Calculated properties

When CO2 adsorbed on Ru(0001) precovered with 9.8 CO per nm² (1.02 nm² cell) is calculated with rev-vdW-DF2, the net QTAIM charge on the adsorbate is 0.00 e, the change in work function due to adsorption is -0.13 eV and the upper end of the adsorbate's harmonic vibrational spectrum is 2369 cm⁻¹.
When MoOBr₃(ads) on C-precovered Mo(110) with an C areal density of 8.9 × 10^14 cm⁻² (surface cell area 1.12 nm²) is calculated with rev-vdW-DF2 (remark: the surface itself rearranges; an adsorbed state may be short-lived; the layer has a lower arrangement that the search missed; may include a further rebuilding of the surface), the net QTAIM charge on the adsorbate is -1.77 e, the change in work function due to adsorption is -0.17 eV and the upper end of the adsorbate's harmonic vibrational spectrum is 457 cm⁻¹.